Calculated properties

1. amorphous Ga-Zn oxide (Ga:Zn = 5:1), O atom (neighbours Ga at 1.83 Å (which has 4 O), Ga at 1.91 Å (4 O), Zn at 2.00 Å (5 O); 2.59 Å from the defect) at an O vacancy (charge 0; the missing O was bonded to 3 Ga; nearest metals Ga at 1.5 Å, Ga at 1.8 Å, Ga at 2.4 Å, Zn at 3.2 Å and Ga at 3.5 Å), 1 eV broadening, energy scale calibrated to ZnO's measured peak: r²SCAN with a full core hole (remark: such values missed their lab check; a learned potential made the glass) location of the 5th of 5 maxima in the O K-edge absorption cross-section 547.3 eV